DFT results

Calculations on the vacancy–F complex (V_Ge–F_i) in diamond-cubic Ge (at the measured lattice, charge -1, spin 1, about Cs symmetry, nucleus: Ge with 4 Ge at 2.45 to 2.48 Å, 6.68 Å from the atom with the most spin, mean of 2 alike) with HSE (remark: the ground state is unsure; probably depends on the cell's size; the isotropic part lacks core polarization) yield a ⁷³Ge isotropic HF parameter a of -7.82 MHz and a ⁷³Ge dipolar hyperfine constant T (A∥ = a_iso + 2T) of -0.55 MHz.